{"formula": "FeVMoO7 (iron vanadium molybdenum oxide)", "sg": "P-1, triclinic", "xc": "r2SCAN+U", "electrons per atom (filled shells, Fe 3d)": 5.5, "band centre from the valence band top (filled shells, Fe 3d) [eV]": -5.53, "electrons per atom (filled shells, V 3d)": 2.9, "band centre from the valence band top (filled shells, V 3d) [eV]": -3.12, "electrons per atom (filled shells, Mo 4d)": 3.4, "band centre from the valence band top (filled shells, Mo 4d) [eV]": -3.74}
{"formula": "Mg3Ni2AuIn3 intermetallic", "sg": "P-62m, hexagonal", "xc": "DFT (r2SCAN)", "electrons per atom (filled shells, In 5p)": 2.8, "band centre from the Fermi level (filled shells, In 5p) [eV]": -3.22}
{"formula": "C5H7Cl3O", "sg": "P21/c", "xc": "r2SCAN+rVV10", "electrons per atom (filled shells, Cl 3p)": 5.1, "band centre from the valence band top (filled shells, Cl 3p) [eV]": -2.99}
{"formula": "PtLa4PTe2", "sg": "P2/m, monoclinic", "xc": "r2SCAN+rVV10", "electrons per atom (filled shells, La 5d)": 2.1, "electrons per atom (filled shells, La 4f)": 0.2, "band centre from the Fermi level (filled shells, La 4f) [eV]": -2.43, "electrons per atom (filled shells, Pt 5d)": 8.9, "band centre from the Fermi level (filled shells, Pt 5d) [eV]": -3.57, "electrons per atom (filled shells, P 3p)": 3.8}
{"formula": "Co4Ge5 (cobalt germanide)", "sg": "P21/m, monoclinic", "xc": "DFT (r2SCAN)", "electrons per atom (filled shells, Co 3d)": 8.0, "band centre from the Fermi level (filled shells, Co 3d) [eV]": -1.69, "electrons per atom (filled shells, Ge 4s)": 1.4, "band centre from the Fermi level (filled shells, Ge 4s) [eV]": -8.99, "electrons per atom (filled shells, Ge 4p)": 2.8, "band centre from the Fermi level (filled shells, Ge 4p) [eV]": -4.11}
{"formula": "WAl2", "sg": "Cmcm", "xc": "DFT (r2SCAN)", "electrons per atom (filled shells, W 5d)": 5.4, "band centre from the Fermi level (filled shells, W 5d) [eV]": -2.43, "electrons per atom (filled shells, Al 3p)": 2.1, "band centre from the Fermi level (filled shells, Al 3p) [eV]": -4.05}
{"formula": "LaCoGe (lanthanum cobalt germanide)", "sg": "Pnma, orthorhombic", "xc": "DFT (r2SCAN)", "electrons per atom (filled shells, Ge 4s)": 1.4, "band centre from the Fermi level (filled shells, Ge 4s) [eV]": -8.64, "electrons per atom (filled shells, Ge 4p)": 3.0, "band centre from the Fermi level (filled shells, Ge 4p) [eV]": -2.65}
{"formula": "CaNiGe3", "sg": "I4mm", "xc": "DFT (r2SCAN)", "electrons per atom (filled shells, Ni 3d)": 8.9, "band centre from the Fermi level (filled shells, Ni 3d) [eV]": -2.44, "electrons per atom (filled shells, Ge 4s)": 1.6, "band centre from the Fermi level (filled shells, Ge 4s) [eV]": -8.57, "electrons per atom (filled shells, Ge 4p)": 2.9, "band centre from the Fermi level (filled shells, Ge 4p) [eV]": -3.61}
{"formula": "La2Pd4AgSi3 (lanthanum palladium silver silicide)", "sg": "P-4m2, tetragonal", "xc": "DFT (r2SCAN)", "electrons per atom (filled shells, Ag 4d)": 9.8, "band centre from the Fermi level (filled shells, Ag 4d) [eV]": -5.10, "electrons per atom (filled shells, Si 3p)": 2.9, "band centre from the Fermi level (filled shells, Si 3p) [eV]": -3.04}
{"formula": "CuFe2InSe4", "sg": "I-42m", "xc": "DFT (r2SCAN)", "electrons per atom (filled shells, Cu 3d)": 9.8, "band centre from the valence band top (filled shells, Cu 3d) [eV]": -2.05, "electrons per atom (filled shells, Fe 3d)": 6.4, "band centre from the valence band top (filled shells, Fe 3d) [eV]": -3.31, "electrons per atom (filled shells, In 5s)": 1.1, "band centre from the valence band top (filled shells, In 5s) [eV]": -6.77}
{"formula": "Ba2PdO6H6", "sg": "P21/c, monoclinic", "xc": "DFT (r2SCAN)", "electrons per atom (filled shells, H 1s)": 0.3, "band centre from the valence band top (filled shells, H 1s) [eV]": -6.09}
{"formula": "YSbF8", "sg": "P21/m, monoclinic", "xc": "DFT (r2SCAN)", "electrons per atom (filled shells, F 2p)": 5.6, "band centre from the valence band top (filled shells, F 2p) [eV]": -2.25}
{"formula": "ZrSbSe", "sg": "Immm", "xc": "DFT (r2SCAN)", "electrons per atom (filled shells, Se 4p)": 4.6, "band centre from the Fermi level (filled shells, Se 4p) [eV]": -3.27}
{"formula": "Na3VSe4", "sg": "P-43m", "xc": "r2SCAN+rVV10", "electrons per atom (filled shells, V 3d)": 3.7, "band centre from the valence band top (filled shells, V 3d) [eV]": -1.75, "electrons per atom (filled shells, Se 4p)": 4.8, "band centre from the valence band top (filled shells, Se 4p) [eV]": -1.26}
{"formula": "La5Zn2In5", "sg": "C2/m", "xc": "DFT (r2SCAN)", "electrons per atom (filled shells, La 5d)": 2.2, "band centre from the Fermi level (filled shells, La 5d) [eV]": -1.65, "electrons per atom (filled shells, La 4f)": 0.1, "band centre from the Fermi level (filled shells, La 4f) [eV]": -1.01, "electrons per atom (filled shells, Zn 3d)": 9.9, "band centre from the Fermi level (filled shells, Zn 3d) [eV]": -7.43}
{"formula": "Sr2NiGa3 intermetallic", "sg": "Pmm2, orthorhombic", "xc": "DFT (r2SCAN)", "electrons per atom (filled shells, Ni 3d)": 9.0, "band centre from the Fermi level (filled shells, Ni 3d) [eV]": -1.49, "electrons per atom (filled shells, Ga 4s)": 1.3, "band centre from the Fermi level (filled shells, Ga 4s) [eV]": -6.25, "electrons per atom (filled shells, Ga 4p)": 2.6, "band centre from the Fermi level (filled shells, Ga 4p) [eV]": -1.97}